Computed values

SrSnBi2 in P4/mmm by r2SCAN meta-GGA -> shear modulus 10 GPa, modulus of elasticity in tension 28 GPa